Ru-Rh compound RuRh2 (I4/mmm)
functional: r2SCAN
ε_2 at 3 eV excluding the intraband (Drude) term: 19
ε_2 at 5 eV excluding the intraband (Drude) term: 3.9